amorphous Al–Ti–La–O (14.9 at.% Al, 14.1 at.% Ti, 8.2 at.% La and 62.8 at.% O) by r²SCAN+rVV10 (remark: a learned potential made the glass) => density ρ 4.338 g/cm^3, elastic modulus 119 GPa, avg. CN of cations 5.57, mean bond length 2.064 Å, E_form -3.41 eV atom⁻¹